compound & system & method & remark & local s spin magnetization inside the PAW sphere [electrons] & p-projected spin density integrated over the atomic PAW sphere [electrons] \\
\hline
amorphous InGaZnO$_{4}$ (a-InGaZnO$_{4}$) & O atom (neighbours Ga at 1.94 Å (which has 5 O), Zn at 2.14 Å (5 O), In at 2.17 Å (5 O), In at 2.49 Å (3 O); 3.24 Å from the defect) at an O vacancy with one H 2.7 Å away (charge 0; as H on metal; the missing O was bonded to 1 In, 1 Ga and 1 Zn; the metals nearest to the vacant site are In at 2.0 Å, Zn at 2.1 Å, Zn at 2.3 Å, Zn at 3.1 Å and In at 3.2 Å) & HSE06 on r2SCAN geometries & a learned potential made the glass; the structure isn't a minimum in HSE06; it may ionize in a larger cell; this form is never the stable one in HSE06 & 0.005 & 0.032 \\